{"compound": "the reaction CHNH2* → CNH2* + H* on Ru(10-11)", "method": "harmonic transition-state theory on r2SCAN+rVV10//rev-vdW-DF2", "remark": "the same calculation in rev-vdW-DF2 missed its lab check on barriers", "log10 of the forward rate constant in s⁻¹ (200 °C)": 11.0, "log10 of the forward rate constant in s⁻¹ (300 °C)": 11.4, "log10 of the forward rate constant in s⁻¹ (400 °C)": 11.8, "log10 of the backward rate constant in s⁻¹ (300 °C, per site at unit coverages)": 3.2}
{"compound": "CH2CHCHO* + O* → CH2CHCO* + OH* on Rh(111)", "method": "harmonic transition-state theory on r2SCAN+rVV10//rev-vdW-DF2", "remark": "the same calculation in rev-vdW-DF2 missed its lab check on barriers; the slab's lower magnetic state isn't used", "log10 of the forward rate constant in s⁻¹ (200 °C, per site at unit coverages)": -2.5, "log10 of the forward rate constant in s⁻¹ (300 °C, per site at unit coverages)": 0.3, "log10 of the forward rate constant in s⁻¹ (400 °C, per site at unit coverages)": 2.3, "log10 of the backward rate constant in s⁻¹ (300 °C, per site at unit coverages)": -0.6}
{"compound": "the reaction SiH2Cl2* → SiH2Cl* + Cl* on Mo(110)", "method": "harmonic transition-state theory on RPBE//rev-vdW-DF2", "remark": "it probably has a faster way to split", "log10 of the forward rate constant in s⁻¹ (200 °C)": 12.5, "log10 of the forward rate constant in s⁻¹ (300 °C)": 12.6, "log10 of the forward rate constant in s⁻¹ (400 °C)": 12.6, "log10 of the backward rate constant in s⁻¹ (300 °C, per site at unit coverages)": 4.3, "log10 of the reaction probability per collision from the gas (300 °C)": 0.0}
{"compound": "the reaction AlH2(Me-amd)* → AlH(Me-amd)* + H* on Ir(111)", "system": "Me-amd: N,N'-dimethylacetamidinate", "method": "harmonic transition-state theory on r2SCAN+rVV10//rev-vdW-DF2", "remark": "the same calculation in rev-vdW-DF2 missed its lab check on barriers; a bond is so stretched that an adsorbate may be little more than its pieces", "log10 of the forward rate constant in s⁻¹ (200 °C)": 12.4, "log10 of the forward rate constant in s⁻¹ (300 °C)": 12.6, "log10 of the forward rate constant in s⁻¹ (400 °C)": 12.7, "log10 of the backward rate constant in s⁻¹ (300 °C, per site at unit coverages)": 12.5}